r2SCAN on HSE06 geometries gives a B vacancy neighboring substitutional Si on the B site in zinc-blende boron nitride (charge -1, spin 1/2, about Cs symmetry, nucleus: B with 4 N at 1.52 to 1.59 Å, 1.52 Å from the atom with the most spin) an e²qQ/h for ¹¹B of 0.52 MHz and a site spin magnetisation (Voronoi-cell integration) of -0.010 electrons.
r2SCAN+rVV10 predicts that a V atom (in C3H7O2V; bonded to 2 O, and to 2 O of the surface) of the adsorbed product of the step O-VO(OiPr)2* + H → O-VO(OiPr)* + iPrOH (earlier: VO(OiPr)3 binds at O-H and loses OiPr as iPrOH) on α-cristobalite SiO2(101) with 4.9 single silanols per nm² (coverage 0.61 per nm²) (remark: the product may have lower forms) has a shortest V–O bond of 1.58 Å, a length of the longest vanadium–oxygen bond of 1.85 Å, a smallest r(V–O) to a substrate atom of 1.85 Å, a maximum V–O bond distance to the substrate of 2.09 Å and a vertical distance above the highest heavy atom of the adsorbate-free surface of 0.9 Å.
r²SCAN predicts that an O atom (bonded to 3 Ga; 2.90 Å from the defect) at an O vacancy (charge +2; the missing O was bonded to 3 Ga; nearest metals Ga at 2.1 Å, Ga at 2.1 Å, Ga at 2.2 Å, Ga at 3.1 Å and Ga at 3.1 Å) in amorphous Ga2O3 (remark: such values missed their lab check; a learned potential made the glass) has a nuclear quadrupole coupling constant C_Q of ¹⁷O of 6.96 MHz and an asymmetry parameter of the nuclear quadrupole interaction of 0.34.
DD-RSH-CAM predicts that a Pd interstitial defect in ordered Sc0.125Al0.875N (space group Cm) (an ordered alloy) (remark: a lower state may be missing; not converged with the cell's size; less sure for a partly filled d or f shell; this method missed its lab check) has a (+/0) thermodynamic transition level above the valence band edge of 2.29 eV and a (+/0) thermodynamic transition level below the conduction band edge of 3.72 eV.
PBEsol on r2SCAN geometries predicts that an extra Ti atom in organosilicate glass (SiCOH) with CH2 as a quarter of its bridges (Fermi level at mid-gap) (remark: not checked against measurements; the glass is a bond-switching model) has a thermodynamically stable charge state of 1 e.
HSE06 on r2SCAN+rVV10 geometries gives Ca-doped antipolar orthorhombic Pbca Hf0.5Zr0.5O2 with 6.25% Ca on the cation sites and 3.12% charge-compensating O vacancies on the O sites (clamped to the polar phase's (001) plane at +2% biaxial strain, in its own lowest orientation, one quasi-random Hf15Zr15Ca2O62 cell) (remark: not checked against measurements) an E_HOMO − E_HOMO(polar Pca2_1 film), anion-aligned of -0.13 eV and a conduction-band offset relative to the polar Pca21 film (anion-aligned) of 0.18 eV.
DD-PBE0 on HSE06 geometries gives Sc on Hf's site next to W on Hf's site in monoclinic HfO2 (space group P21/c) (charge +2, spin 1/2, about C1 symmetry, nucleus: W with 7 O at 1.85 to 2.25 Å, part of the defect, 3.66 Å from the atom with the most spin) a site spin magnetisation (Voronoi-cell integration) of -0.003 electrons.
ωB97M-V/SMD//B3LYP-D4 gives the aqueous cleavage of the Si-F bond of Si(SiH3)3-F (a cluster model of silicon after a halogen's etch) by water (4 further explicit waters, in pure water, associative path) (remark: this method missed its lab check; no saddle was found, so a constrained structure stands in for it) a relative Gibbs energy of TS1 (Si-O formation, 25 °C, separated reactants taken as zero) of 35.5 kJ/mol.
HISS gives Tc on Ti's site in tetragonal SrTiO3 (space group I4/mcm) (net spin 0 μB at charge +3 and 1 μB at charge +2) (remark: depends on the cell's size; may include a distortion of the host itself; such values missed their lab check) a vertical photoluminescence energy for electron capture at charge +3 of 1.86 eV, a vertical defect-to-conduction-band transition energy, initial charge +2 of 3.85 eV, a classical (Franck-Condon) emission energy for radiative hole capture at charge +2 of 0.21 eV and an E_abs for hole photoemission to the valence band from q = +3 (vertical) of 2.19 eV.
LAK on r2SCAN geometries gives a Ga atom (bonded to 4 O; 2.59 Å from the defect) at interstitial H (charge +1; as a hydroxyl; nearest metals Zn at 2.3 Å, Zn at 2.4 Å, Ga at 2.6 Å, Zn at 2.7 Å and Zn at 3.1 Å) in amorphous Ga-Zn oxide (Ga:Zn = 1:2) (remark: such values missed their lab check; a learned potential made the glass; includes a lasting rearrangement of the glass; the sign means little, as η is near 1) a nuclear quadrupole coupling constant C_Q of ⁷¹Ga of -18.0 MHz.
r²SCAN predicts that a Zn atom (bonded to 4 O; 3.36 Å from the defect) at interstitial H (charge -1; as H on metal; nearest metals In at 1.8 Å, Zn at 2.5 Å, Zn at 2.6 Å, Zn at 2.7 Å and Zn at 3.2 Å) in amorphous In-Zn oxide (In:Zn = 1:3) (remark: such values missed their lab check; a learned potential made the glass; usually not the lowest form at this charge) has a C_Q(⁶⁷Zn) of -15.7 MHz and an asymmetry parameter of the nuclear quadrupole interaction of 0.27.
r²SCAN gives an In atom (neighbours O at 2.06, 2.15, 2.18 and 2.32 Å; H at 1.81 Å; nearest metal Zn at 3.10 Å; 1.81 Å from the defect) at an O vacancy with one H 2.5 Å away (charge -1; as H on metal; the missing O was bonded to 3 In; the metals nearest to the vacant site are In at 1.9 Å, In at 2.2 Å, In at 2.4 Å, In at 2.5 Å and Ga at 3.6 Å) in In-Ga-Zn oxide (amorphous, 5:1:6 metal atomic ratio) (remark: not checked against measurements; a learned potential made the glass; it may ionize in a larger cell; metals trap two of the electrons, and in HSE06 such forms are almost never as stable as charge +1; includes a lasting rearrangement of the glass; without the cell's charged background, about 0.2 eV higher per unit of positive charge; with the core hole its sign may differ) an initial-state ΔBE(In 1s) vs. the In mean in the defect-free film of 0.51 eV and an In 1s BE shift (initial state only, same atom, defective minus pristine) of 0.56 eV.
r2SCAN+rVV10 gives a surface O atom (bonded to 2 Ta, and to Hf of the adsorbate; 1.9 Å below the adsorbate-free surface's top heavy atom) beside reacted Hf(NMe2)4 (turned into C8H26HfN4 (with H2 from the slab, on O)) on amorphous Ta2O5 with 4.7 OH per nm² (coverage 0.79 per nm²) (remark: one small patch, and a learned potential made the glass; the surface is metastable, as it has a lower form; other products may be lower) a shortest O–Ta bond of 2.00 Å, a length of the longest oxygen–tantalum bond of 2.17 Å and a substrate–adsorbate bond distance d(O–Hf) of 2.08 Å.
HSE predicts that substitutional Pd on the In site in bixbyite diindium trioxide (on the In site with 6 O neighbours at a mean 2.18 Å, net spin 0 μB at charge +1 and 1 μB at charge 0) (remark: such values missed their lab check) has a ΔE_rel at q = +1, initial geometry q = 0 of 1.20 eV, a Huang-Rhys parameter for charge state +1, from the relaxed geometry of charge state 0 of 24, an effective phonon frequency ħΩ for charge state +1 in the +1/0 configuration coordinate diagram of 48 meV and an effective phonon frequency ħΩ for charge state 0 in the +1/0 configuration coordinate diagram of 38 meV.
HSE06 on r2SCAN+rVV10 geometries predicts that a Pca2_1 Hf0.5Zr0.5O2 (101) slab in vacuum (8 cation layers) (polar axis c, Hf and Zr in alternate planes, with 1 × (O replaced by N on the positive face and H⁺ added on the negative face) per 37 Å² cell) (remark: not checked against measurements; sensitive to the arrangement of H; the k-mesh can miss a band edge) has a bulk-referenced electron affinity (positive polarization face) of 1.88 eV.
DD-r2SCAN predicts that Sc on Al's site next to a vacancy of Al in wurtzite AlN (space group P63mc) (net spin 1 μB at charge -2 and 0 μB at charge -3, in a metastable form at charge -2) has a (2-/3-) thermodynamic transition level above the valence band edge of 3.33 eV and a (2-/3-) thermodynamic transition level below the conduction band edge of 3.32 eV.